DFT results

formula & symmetry & method & ⟨d_NN⟩ (Ti site, 12-fold coordination) [angstrom] \\
\hline
monoclinic ordered Sc₃Zr₀.₅Ti₀.₅O & Cm, #8 & r²SCAN & 3.220 \\
monoclinic TiZnCd₂In₃ & C2/m, #12 & r²SCAN & 3.007 \\